Task: estimate the r2SCAN+D3(BJ) result for K2TlPO4 (Imm2, no. 44) (+1.5% biaxial strain in the (001) plane, other dimensions held) (remark: doubtful).
Answer: hole effective mass (harmonic mean over directions) 1.549 mₑ

Task: estimate the PBEsol result for cubic perovskite PbHfO3 (remark: doubtful).
Answer: hole effective mass (harmonic mean over directions) 0.461 mₑ

Task: estimate the PBEsol result for H4PbAsCl3 (R3, no. 146).
Answer: hole effective mass (harmonic mean over directions) 0.203 mₑ

Task: estimate the MVS result for Ag2AlGaS4 (I-42m, no. 121).
Answer: hole effective mass (harmonic mean over directions) 0.642 mₑ

Q: What does r²SCAN give for Y2Bi4O9 (C2/m) (remark: doubtful)?
A: The hole effective mass (harmonic mean over directions) is 2.567 mₑ.

Task: estimate the r²SCAN result for CuFeBr2I2 (C2, no. 5).
Answer: hole effective mass (harmonic mean over directions) 1.356 mₑ and maximum spin magnetic moment on a single atom 3.730 μB

Task: estimate the WC result for Y3O4Br (P4/mmm, no. 123).
Answer: hole effective mass (harmonic mean over directions) 1.153 mₑ

Q: What does r²SCAN give for Ga5Al2N7 (Imm2, no. 44) (Imm2 order with 29% unlike pairs)?
A: The hole effective mass (harmonic mean over directions) is 0.671 mₑ.